Calculated properties

- cubic Cu₃Au(100) with a cubic VN(100) overlayer: r2SCAN+rVV10 work of separation (WoS) 2.05 J/m2, shortest interfacial contact distance 1.95 Å, contact potential across the interface -0.99 eV
- hexagonal TaB₂(101̄1) with a hexagonal NbN(101̄0) overlayer: r2SCAN+rVV10 work of separation (WoS) 2.47 J/m2, shortest interfacial contact distance 1.51 Å, contact potential across the interface 0.87 eV